According to DFT (r2SCAN), orthorhombic NbPt2Cu (Pmmn) has an Im ε_inter at ħω = 0.5 eV of 36, an Im ε_inter at ħω = 0.75 eV of 19, an Im ε_inter at ħω = 1 eV of 19, an Im ε_inter at ħω = 1.25 eV of 30, an Im ε_inter at ħω = 1.5 eV of 30 and an Im ε_inter at ħω = 2 eV of 28.

According to DFT (r2SCAN), SrAu3Al2 (Cmcm) has a density of states at the Fermi level with spin-orbit coupling of 0.37 per eV per atom.

According to DFT (r2SCAN), Zr2SnSb2 (P4/mbm) has a Vzz at the Sb nucleus of 10.9 ×10²¹ V/m², a ηQ(Sb) of 0.24, an abs(CQ) for Sb of 143 MHz and a highest Sb NQR frequency of 42.3 MHz.

According to DFT (r2SCAN), orthorhombic Ca6Al2Bi (Immm) has a density of states at the Fermi level with spin-orbit coupling of 0.64 per eV per atom.